We ran r2SCAN+rVV10 with HSE06 band edges on the Bi2Se3O10(100) (C2/c)/La4Ti3O12(10-14) (R-3) heterojunction and found that its VBO (Bi2Se3O10 − La4Ti3O12) is -0.723 eV and its CBO (Bi2Se3O10 − La4Ti3O12) is -0.527 eV.
When the (211) surface of PaAu3 [Fm-3m] is calculated with r2SCAN meta-GGA, the surface energy is 1.19 J/m^2.
We ran r2SCAN+rVV10 on Ba4P2O [Cmce] and found that its mean atomic volume is 31.4 Å3/atom.
When amorphous Si0.6Zr0.4O2 on GaN is calculated with r2SCAN with hybrid band edges (remark: a learned potential made the glass), the valence-edge offset (barrier for holes) is 1.65 eV.
When monolayer WSSe (S side down) on NiTe2 is calculated with r2SCAN+rVV10, the work of separation without relaxation is 0.294 J/m^2, the interfacial separation d_int is 3.45 Å, the contact work function is 4.66 eV and the ΔE_vac on adding the sheet is -0.667 eV.
We ran r2SCAN+rVV10 on BaTiO3(100) (Amm2) with a HfB2(10-11) (P6/mmm) overlayer and found that its minimum interfacial distance is 2.09 Å and its dipole-induced potential shift at the interface is -0.0924 eV.
When NbTaO2N2 [P21] is calculated with r2SCAN meta-GGA, the formation energy is -2.09 eV atom⁻¹.
When the ZnIn2Se4(001) (I-4)/BaSrTi2O6(110) (I4mm) [perovskite (100)] heterojunction, fit 2 is calculated with r2SCAN+rVV10 with HSE06 band edges, the VBO (ZnIn2Se4 − BaSrTi2O6) is 1.88 eV and the CBO (ZnIn2Se4 − BaSrTi2O6) is 0.394 eV.
When V(110)/Sr2TiO4(001) is calculated with r2SCAN+rVV10, the equilibrium interface separation deq is 2.25 Å.
We ran r2SCAN+rVV10 on BN(0001) (P63/mmc) with a KF(100) (Fm-3m) overlayer and found that its ideal work of separation (W_sep) is 0.269 J/m^2, its minimum interfacial distance is 3.18 Å and its dipole-induced potential shift at the interface is 0.0122 eV.
We ran r2SCAN+rVV10 with HSE06 band edges on the RbBr(110) (Fm-3m)/GaAs(110) (F-43m) heterojunction and found that its VBO (RbBr − GaAs) is -3.41 eV and its CBO (RbBr − GaAs) is 0.644 eV.
We ran r2SCAN+rVV10 with HSE06 band edges on SiO2(001) (P41212) contacted by YPt2(100) (Fd-3m) (remark: this method failed a lab check: a barrier's change between two metals on one substrate) and found that its Schottky barrier Φn is 2.31 eV and its Schottky barrier Φp is 5.24 eV.